r2SCAN meta-GGA gives Sr_Ca (4-fold site) in Ga3Ca5 in Fmmm, No. 69 (1-in-20 replacement) a density of states within about 0.4 eV of the Fermi level of 0.726 states/eV per atom. DFT (PBEsol) predicts that Al9Nb2Ti in Fmmm, No. 69 has a density of states within about 0.4 eV of the Fermi level of 0.289 states/eV per atom. BEEF-vdW predicts that LaIr2Zn2B in P4/mmm has a density of states within about 0.4 eV of the Fermi level of 0.331 states/eV per atom. DFT (PBEsol) predicts that Sb_i^× in Al2GaInSb4 in P-42m, No. 111 (periodic cell with 32 atoms) has a density of states within about 0.4 eV of the Fermi level of 0.408 states/eV per atom.